Computed values

With rev-vdW-DF2, we obtain for Ta(CH<sub>3</sub>CH(CH<sub>2</sub>)CH<sub>3</sub>)Cl<sub>4</sub>/Al<sub>3</sub>Ta(110) (Al-terminated) a nearest-neighbor distance from adsorbate Ta to surface Ta of 3.02 Å, a shortest adsorbate-to-substrate Ta–Al bond distance of 3.11 Å, a shortest adsorbate-to-substrate Cl–Al bond distance of 2.32 Å, a Ta–C bond length in the adsorbate of 2.31 Å, a r<sub>max</sub>(C–C), adsorbate-internal bonds of 1.54 Å and a longest tantalum-chlorine bond length in the adsorbate of 2.52 Å.